Computed values

formula	system	theory	remark	¹¹⁵In isotropic hyperfine coupling constant [MHz]	principal hyperfine parameter A_ii of ¹¹⁵In (smallest in magnitude) [MHz]	¹¹⁵In hyperfine coupling tensor principal component (intermediate in magnitude) [MHz]	A_max(¹¹⁵In) (hyperfine principal value of largest magnitude) [MHz]
amorphous InGaZnO4 quenched at 3 K/ps	In atom (neighbours O at 2.06, 2.13, 2.14, 2.14 and 2.31 Å; nearest metal Zn at 2.96 Å; 2.16 Å from the defect) at an O vacancy (charge +1; the missing O was bonded to 3 In; nearest metals In at 2.1 Å, In at 2.2 Å, In at 2.3 Å, Zn at 2.9 Å and Ga at 3.4 Å)	HSE06 on r²SCAN geometries	not checked against measurements; a learned potential made the glass; this method's Ga and In couplings were 30 to 70% too small in two measured radicals; the isotropic part lacks core polarization; this form is never the stable one in HSE06	744	709	711	812